Calculated properties

LDA (VWN) gives ScAlAs$_{2}$ (P3m1, No. 156) a theoretical smallest direct gap of 1.540 eV.
GW (G0W0@PBE) predicts that cubic perovskite CsHgF3 (Pm-3m) has a theoretical smallest direct gap of 4.399 eV.
r2SCAN predicts that a two-dimensional (2D) nanosheet of HfPtSSe$_{3}$ (biaxially strained in plane by +3%) has a theoretical smallest direct gap of 1.302 eV.
HSE06 predicts that Pb$_{2}$HfTiO$_{6}$ (R3m, No. 160) (remark: doubtful: the step to a band edge, which was taken from another method's bands, may not hold here) has a theoretical smallest direct gap of 4.311 eV.